We ran HSE06 on the (11-20) surface of CaGeSeO6 (P312) (4.9 Å film) and found that its theoretical minimum vertical band gap is 4.591 eV. We ran HSE06 on ScInF4 (C2/c) and found that its theoretical widest gap in the density of states around E<sub>F</sub> is 3.838 eV and its theoretical ε(lowest unoccupied) − ε(highest occupied) is 3.838 eV. We ran SevenNet-0 (machine-learned potential) on Zn<sub>2</sub>HfGeO<sub>6</sub> (R3, rhombohedral) and found that its bulk elastic modulus is 146 GPa. When sulfur-site iodine (I<sub>S</sub>) (next to 2 Cu and 2 Pt) in Pt<sub>2</sub>CuS<sub>4</sub> (P-1, triclinic) (1 of 24 replaced) is calculated with r2SCAN, the lattice parameter a is 6.260 Å, the unit-cell parameter b is 6.446 Å, the c is 6.968 Å, the average nearest-neighbor distance at the 4-coordinate dopant site is 2.709 Å and the relative change in mean atomic volume is 2.082 %. When TiNi<sub>8</sub> (I4/mmm, tetragonal) is calculated with PBEsol (remark: without LO-TO splitting), the highest Γ-point phonon frequency is 287 cm-1. When the (010) surface of AgCoF<sub>4</sub> (Cmmm, orthorhombic) (10.9 Å thick film) is calculated with r2SCAN (remark: not the ground state), the surface energy γ is 0.23 J/m^2. We ran HSE06 on the (010) surface of Ca<sub>2</sub>PbSnO<sub>6</sub> (P2<sub>1</sub>/c, monoclinic) (8.7 Å thick film) and found that its theoretical VBM–CBM gap is 2.37 eV. When a neutral vacancy on the platinum sublattice (V<sub>Pt</sub>) (site 2 of 4) in Pt<sub>9</sub>In<sub>2</sub>Bi (P4/mmm, tetragonal) (24-atom supercell, elemental reference states) is calculated with MACE-MPA-0 (machine-learned potential), the defect formation enthalpy ΔH<sub>f</sub> is 0.84 eV. We ran r2SCAN+rVV10 on a neutral vacancy on the sulfur sublattice (V<sub>S</sub>) (site 5 of 8) in ZrSnPt<sub>2</sub>S<sub>8</sub> (P3m1, trigonal) (36-atom supercell, elemental reference states) and found that its defect formation enthalpy ΔH<sub>f</sub> is 2.22 eV. We ran MS1 on HfTa<sub>5</sub>C<sub>6</sub> (P-3m1, trigonal) and found that its density of states within about 0.4 eV of the Fermi energy is 0.288 states/eV per atom. We ran rMS-RPBEl on a neutral vacancy on the platinum sublattice (V<sub>Pt</sub>) (10-fold site) in HfPtAl (P-62c, hexagonal) (supercell of 36 atoms) and found that its density of states within about 0.4 eV of the Fermi energy is 0.435 states/eV per atom. When Sc<sub>3</sub>Zr<sub>3</sub>FeBi<sub>2</sub> (P-62m, hexagonal) is calculated with PET-OMat-S (machine-learned potential), the bulk elastic modulus is 80 GPa. When yttrium-site iridium (Ir<sub>Y</sub>) in AlB2-type YB<sub>2</sub> (1 of 8 replaced) is calculated with LDA, the substitution energy is 1.33 eV. We ran r2SCAN on phosphorus-site sulfur (S<sub>P</sub>) in rock-salt InP (1 of 16 replaced) and found that its lattice parameter a is 5.495 Å, its average nearest-neighbor distance at the 6-coordinate dopant site is 2.785 Å and its relative change in mean atomic volume is 0.129 %. We ran r2SCAN on gallium-site indium (In<sub>Ga</sub>) in Sr<sub>2</sub>RuGa<sub>6</sub> (P-3, trigonal) (1 of 18 replaced) and found that its substitution energy is 0.21 eV. We ran vdW-DF-C09 on strontium-site silver (Ag<sub>Sr</sub>) in BaSrSnO<sub>4</sub> (Cmcm, orthorhombic) (1 of 6 replaced) and found that its theoretical widest gap in the density of states around E<sub>F</sub> is 2.213 eV and its theoretical ε(lowest unoccupied) − ε(highest occupied) is 0.036 eV. When indium-site cadmium (Cd<sub>In</sub>) in InAu<sub>2</sub>Bi (Pmmn, orthorhombic) (1 of 8 replaced) is calculated with r2SCAN, the lattice parameter a is 4.460 Å, the unit-cell parameter b is 5.560 Å, the c is 7.738 Å, the average nearest-neighbor distance at the 6-coordinate dopant site is 2.869 Å and the relative change in mean atomic volume is -0.196 %. When CoPt<sub>3</sub>Cu<sub>3</sub> (R3m, rhombohedral) is calculated with PBEsol, the min. optical phonon freq. at Γ (imag. as negative) is 34.71 cm-1. We ran PBEsol+DMFT on Ba<sub>2</sub>ZrRhO<sub>6</sub> (Fm-3m, cubic) and found that its max. long-lived d moment (PM state) is 0.754 μB and its highest instantaneous on-site magnetic moment of the d electrons is 1.400 μB. When a neutral Ni-on-In antisite in YNi2In (P63/mmc) (32-atom cell) is calculated with PBEsol+DMFT, the max. long-lived d moment (PM state) is 0.174 μB and the highest instantaneous on-site magnetic moment of the d electrons is 1.032 μB. When Sr2RhGa6 (P-3m1) is calculated with PET-MAD-S 1.6 (machine-learned potential) (remark: without LO-TO splitting), the highest Γ-point phonon frequency is 198 cm-1. We ran HSE06 on the (110) surface of Fe<sub>2</sub>PtPd (P4/mmm, tetragonal) (5.7 Å thick film) (remark: doubtful: the run may have ended in a false, metastable or unconverged electronic or spin state) and found that its net spin moment is 1.86 μB/atom. We ran SOGGA on S substituting for O (6-fold site) in RbSr2BiO5 (Immm) (1 in 20) (remark: doubtful: it includes the strain energy of another functional's geometry) and found that its substitution energy is 3.71 eV. When a neutral Te-on-S antisite (next to 3 Hf) in HfSnS2Te2 (P3m1) (24-atom cell, from the pure elements) is calculated with N12 (remark: doubtful: it includes the strain energy of another functional's geometry), the defect formation enthalpy ΔH<sub>f</sub> is 1.04 eV.